| Compound | Symmetry | Method | Result |
|---|---|---|---|
| orthorhombic Pr3Ni4Si4 | Immm, no. 71 | revTPSS | heat of formation -0.76 eV/atom |
| SrLaMnSbO6 | Pc | r2SCAN+U | shear modulus μ 64 GPa; tensile modulus 167 GPa |
| trigonal Sr3ZnTa2O9 | P-3m1, no. 164 | r2SCAN | volumetric mass density 7.13 g/cm3; energy relative to the most stable decomposition products -11 meV/atom; crystal binding energy relative to isolated atoms 6.32 eV/atom |
| hexagonal PuVSi3 | P6_3/mmc, no. 194 | r2SCAN | heat of formation -0.58 eV/atom |